First-principles data

r2SCAN+rVV10 run on GaN(112̄0) [P6₃mc] grown on Sr₂Sn(100) [Pnma] finished: work of separation (WoS) = 1.18 J/m^2, minimum distance across the interface d_min = 2.40 Å, interface dipole (ID) = 2.09 eV
r2SCAN+rVV10 run on CdS(110) [F4̄3m] grown on ZnGa₂O₄(110) [Fd3̄m] finished: work of separation (WoS) = 1.11 J/m^2, minimum distance across the interface d_min = 2.26 Å, interface dipole (ID) = -0.624 eV
r2SCAN+rVV10 run on P-3m1 CaI2(0001) on Fm-3m Mg2Si(111) finished: work of separation (WoS) = 0.240 J/m^2, minimum distance across the interface d_min = 3.18 Å, interface dipole (ID) = -0.392 eV
r2SCAN+rVV10 run on Pd₂Si(101̄0) [P6̄2m] grown on BeS(110) [F4̄3m] (remark: this method failed a lab check: work of separation) finished: work of separation (WoS) = 0.738 J/m^2
r2SCAN+rVV10 run on CdS(112̄0) [P6₃mc] grown on HgCdO₂(100) [C2/m] finished: work of separation (WoS) = 0.550 J/m^2, minimum distance across the interface d_min = 2.28 Å, interface dipole (ID) = 0.264 eV
r2SCAN+rVV10 run on SrTiO₃(100) [Pm3̄m] grown on La₂O₂S(011̄1) [P3̄m1] finished: work of separation (WoS) = 1.54 J/m^2, minimum distance across the interface d_min = 1.96 Å, interface dipole (ID) = 0.790 eV
r2SCAN+rVV10 run on film of Cr(110) on tetragonal zirconia-type ZrO₂(001) (remark: this method failed a lab check: a work of adhesion's change between two substrates) finished: interfacial cleavage energy = 2.18 J/m^2, adhesion work (no more than twice the surface energy of the metal) = 2.18 J/m^2, contact angle = 108 deg
r2SCAN+rVV10 run on SrTiO₃(110) [Pm3̄m] grown on Bi₂Al₄O₉(010) [Pbam] finished: work of separation (WoS) = 0.353 J/m^2, minimum distance across the interface d_min = 2.71 Å, interface dipole (ID) = -0.187 eV